Simulation summary

## Ti₂FeIr₂PdZn₂ (P4̄m2)
DFT-PBEsol results
remark: without LO-TO splitting
highest-frequency Γ mode without LO–TO splitting: 316 1/cm

## Zr4MoN4 (I4/m)
PET-OMAD-S (machine-learned potential) results
remark: without LO-TO splitting
highest-frequency Γ mode without LO–TO splitting: 582 1/cm

## Y₂CoIr₂Pd (C2/m)
MACE-MPA-0 (machine-learned potential) results
remark: not the ground state; without LO-TO splitting
highest-frequency Γ mode without LO–TO splitting: 216 1/cm

## ZrTaNi₂Au₂Al₂ (P3m1)
PET-OMat-S (machine-learned potential) results
remark: without LO-TO splitting
highest-frequency Γ mode without LO–TO splitting: 326 1/cm

## NiCuO6 (R-3)
MACE-MPA-0 (machine-learned potential) results
remark: without LO-TO splitting
highest-frequency Γ mode without LO–TO splitting: 568 1/cm

## SrSnS2 (Amm2)
rVV10 results
remark: without LO-TO splitting
highest-frequency Γ mode without LO–TO splitting: 274 1/cm

## Ru₂CuNiAl₄ (P4mm)
DFT-HSE06 results
remark: without LO-TO splitting
highest-frequency Γ mode without LO–TO splitting: 411 1/cm

## Pb2ZrO4 (I4/mmm)
SevenNet-l3i5 (machine-learned potential) results
remark: without LO-TO splitting
highest-frequency Γ mode without LO–TO splitting: 508 1/cm

## C₈H₁₀ClN₃O (P1̄), at 1 GPa
r²SCAN+D3(BJ) results
remark: without LO-TO splitting
highest-frequency Γ mode without LO–TO splitting: 3588 1/cm

## Mo₂CoAg (Pmm2)
EAM (force field) results
remark: without LO-TO splitting
highest-frequency Γ mode without LO–TO splitting: 210 1/cm

## Hf₂ZrNi₄Si₄ (Immm)
DFT-PBEsol results
remark: without LO-TO splitting
highest-frequency Γ mode without LO–TO splitting: 412 1/cm

## TaNb₅N₆ (R3)
PET-OMat-S (machine-learned potential) results
remark: without LO-TO splitting
highest-frequency Γ mode without LO–TO splitting: 651 1/cm